* monoclinic hafnium(IV) oxide, interstitial C, charge +1, spin 1/2, about C1 symmetry, nucleus: Hf with 7 O at 2.07 to 2.22 Å and 1 C at 2.39 Å, 2.39 Å from the atom with the most spin: HSE06 hybrid DFT (remark: the isotropic part lacks core polarization) A_iso(¹⁷⁷Hf) -21.4 MHz, ¹⁷⁷Hf anisotropic hyperfine parameter b (A∥ = a + 2b) 3.79 MHz